Computed values

| Crystal | Space group | Theory | Remark | Alloy formation enthalpy from the R32 parent compounds ScAlO3 and InAlO3 [meV/atom] |
|---|---|---|---|---|
| ScInAl2O6 | R3 | HSEsol | doubtful: it includes the strain energy of another functional's geometry | -1.568 |